First-principles data

| crystal | space group | functional | remark | energy of formation [eV per atom] |
|---|---|---|---|---|
| ZrPbO₃ | R3̄c, rhombohedral | SCAN | doubtful: it includes the strain energy of another functional's geometry | -2.78 |
| In₃PtPrMg | Pmma, orthorhombic | DFT (PBEsol) | - | -0.58 |
| TiTa₂HfSi₂ | Pmc2₁, orthorhombic | HSE06 hybrid DFT | - | -0.73 |
| Pb2SeTe | C2/m | BEEF-vdW | doubtful: it includes the strain energy of another functional's geometry | -0.49 |
| CoIr₂Ge₄ | C2/m, monoclinic | DFT (PBEsol) | - | -0.27 |
| AlGaTiO5 | Cmc21 | MACE-MPA-0 (machine-learned potential) | - | -2.80 |
| In₂Sc₂YN₅ | R3m, rhombohedral | DFT (PBEsol) | - | -1.12 |
| WTa₂B₆ | R3̄m, rhombohedral | HSE06 hybrid DFT | doubtful: it includes the strain energy of another functional's geometry | -0.49 |
| Sc₆As₃Sb₂Bi | C2/m, monoclinic | r2SCAN meta-GGA | - | -1.30 |
| GaPd₂Ba | Pmmn, orthorhombic | DFT (PBEsol) | - | -0.68 |
| Rh₃Ta | P6₃/mmc, hexagonal | r2SCAN meta-GGA | - | -0.62 |
| Sr2Ca2Bi2S | I4/mmm | r2SCAN meta-GGA | - | -1.50 |
| SnGeZrF₈ | Cm, monoclinic | r2SCAN-L | doubtful: it includes the strain energy of another functional's geometry | -2.93 |
| Bi₄SSeTe₄ | Cm, monoclinic | DFT-LDA | doubtful: it includes the strain energy of another functional's geometry | -0.24 |
| Zn₅Cd₃Se₄Te₄ | R3m, rhombohedral | r2SCAN meta-GGA | - | -0.63 |
| Zn₂Ag₂TeO₆ | C2/m, monoclinic | MACE-MPA-0 (machine-learned potential) | - | -1.07 |
| CdAt2 | R-3m | DFT-LDA | - | -0.61 |
| Sc₂BiY₅O₁₂ | P1, triclinic | DFT (PBEsol) | - | -3.38 |
| MoZrTi₂C₄ | R3m, rhombohedral | PET-OMAD-S (machine-learned potential) | - | -0.70 |
| Bi₃InAu₂Pd₁₀ | Pmmm, orthorhombic | DFT (PBEsol) | - | -0.24 |
| Tl2MnCl6 | Fm-3m | PET-OMat-S (machine-learned potential) | - | -1.19 |
| PtMo₃Se₄Te₄ | R3m, rhombohedral | DFT-LDA | doubtful: it includes the strain energy of another functional's geometry | -0.35 |
| Mg2NbN3 | C2/c | TPSS | - | -1.08 |
| Li2TeO4 | P4122 | SOGGA | doubtful: it includes the strain energy of another functional's geometry | -1.62 |